Calculated properties

terbium titanium tantalum nitride TbTiTaN4 in Pbca, No. 61 by r²SCAN+rVV10 => density 9.23 g/cm³, energy above competing phases -4 meV/atom
Ca2CuSnGeAs in R3m by r2SCAN => density 4.88 g/cm³, energy above competing phases -2 meV/atom, cohesive energy 3.77 eV/atom, states at Fermi level 0.02 per eV per atom
yttrium indium nitride Y4InN5 in R-3m, No. 166 by r²SCAN+rVV10 => density 6.35 g/cm³, energy above competing phases 26 meV/atom, cohesive energy 6.03 eV/atom
HfGeF8 in Pbcm by r²SCAN+rVV10 => density 5.76 g/cm³, energy above competing phases 36 meV/atom, cohesive energy 5.10 eV/atom
indium iridium sulfide InIrS3 in C2/m, No. 12, NM calculation by r²SCAN+rVV10 => density 6.75 g/cm³, cohesive energy 4.45 eV/atom
Ga2SiN3 in P31m, No. 157 by r2SCAN => density 5.21 g/cm³, energy above competing phases 152 meV/atom, cohesive energy 4.83 eV/atom
RbBa3Ni2Ir2O12 in P-6m2, No. 187 by r2SCAN => density 7.28 g/cm³, energy above competing phases 26 meV/atom, cohesive energy 4.95 eV/atom, states at Fermi level 0.23 per eV per atom
cobalt rhodium silicide CoRhSi in Cmcm, No. 63 by r2SCAN => density 8.66 g/cm³, cohesive energy 5.49 eV/atom, states at Fermi level 0.546 per eV per atom
gold ruthenium oxide Au2RuO6 in P2_1/m, No. 11 by r2SCAN => density 6.52 g/cm³, energy above competing phases 75 meV/atom, cohesive energy 3.76 eV/atom, states at Fermi level 0.11 per eV per atom
thallium gallium selenide TlGaSe2 in I4/mcm, No. 140 by r²SCAN+rVV10 => density 6.94 g/cm³, energy above competing phases -81 meV/atom, cohesive energy 3.37 eV/atom; vs observed: density = 6.72 g/cm³ (TlSe type, high-pressure form II, directly measured density)
Ca2Si in P4/n by r²SCAN+rVV10 => density 2.02 g/cm³, energy above competing phases 50 meV/atom, cohesive energy 3.59 eV/atom; vs observed: Ca2Si (PbCl2 type, Pnma): density = 2.17 g/cm³
MgGeO3 in C2/m, No. 12 by r2SCAN => density 4.74 g/cm³, energy above competing phases 91 meV/atom, cohesive energy 5.08 eV/atom; vs observed: MgGeO3 (ilmenite, R-3): density = 4.97 g/cm³
Co2Sb2O5 in P1 by r²SCAN+U+rVV10 => density 5.23 g/cm³, energy above competing phases 103 meV/atom
intermetallic Ca2MnAl3 in P6_3/mmc, No. 194 by r2SCAN => density 2.85 g/cm³, energy above competing phases -21 meV/atom, cohesive energy 3.35 eV/atom, states at Fermi level 0.29 per eV per atom
vanadium cobalt phosphide VCo3P3 in Cmc2_1, No. 36, NM calculation by r²SCAN+rVV10 => density 6.41 g/cm³, cohesive energy 4.90 eV/atom, states at Fermi level 0.528 per eV per atom
barium chromium tin sulfide BaCr2SnS5 in P-1, No. 2 by r2SCAN => density 3.90 g/cm³, energy above competing phases 23 meV/atom, cohesive energy 4.25 eV/atom